Simulation summary

## In3P2As (I4/mmm), (100) surface, 3.9 Å film
LDA results
remark: doubtful: it includes the strain energy of another functional's geometry
specific surface energy: 0.64 J/m²